Calculated properties

With HSE06 hybrid DFT, we obtain for ScInN2 (R-3m) (+0.8% biaxial strain parallel to (0001)) a calculated direct band gap of 3.492 eV.

With DFT-LDA, we obtain for SnGeSeTe (R3m) a calculated direct band gap of 0.445 eV.

With HSE06 hybrid DFT, we obtain for lead(II) metasilicate (Pm-3m) (-4.5% biaxial strain parallel to (001)) a calculated direct band gap of 3.426 eV.

With r2SCAN meta-GGA, we obtain for Li5CuO4 (C2/m) (-0.5% biaxial strain parallel to (100)) a calculated direct band gap of 1.632 eV.

With GGA-PBEsol, we obtain for AlHfTaO6 (P42nm) a calculated direct band gap of 2.823 eV.

Calculations on gallium(III) arsenate (C2221) with PBE0 yield a calculated direct band gap of 6.258 eV.

Calculations on Sr2CN2BrI (Cm) with GLLB-SC yield a calculated direct band gap of 7.232 eV.

With GLLB-SC, we obtain for stannite-type Cu2ZnSiTe4 (uniaxial ε_[110] = +1.5%, ε⊥ = 0) a calculated direct band gap of 0.769 eV. In experiments on unstrained Cu2ZnSiTe4 (stannite, I-42m), the band gap is 1.47 eV (300 K, direct).